## beta-Ge₃N₄ (P6₃/m, no. 176)
r2SCAN results
net spin moment: 0.00 Bohr magnetons per atom

## NaCu₃F₇ (C2/c, no. 15)
r2SCAN+U+rVV10 results
net spin moment: 0.00 Bohr magnetons per atom

## CoPb₂ (I4/mcm, no. 140)
r2SCAN results
net spin moment: 0.00 Bohr magnetons per atom

## SrAg₁₀Al₂ (Fmmm, no. 69)
r2SCAN results
net spin moment: 0.00 Bohr magnetons per atom

## TbNi₁₂B₆ (R3̄m, no. 166)
r2SCAN results
remark: 4f moments left out
net spin moment: 0.00 Bohr magnetons per atom

## CeRuB₂ (Pnma, no. 62)
r2SCAN results
net spin moment: 0.00 Bohr magnetons per atom

## Sr3Ni4Zn4 (Immm)
r2SCAN results
net spin moment: 0.00 Bohr magnetons per atom

## BaSrY4O8 (Pmc21)
r2SCAN results
net spin moment: 0.00 Bohr magnetons per atom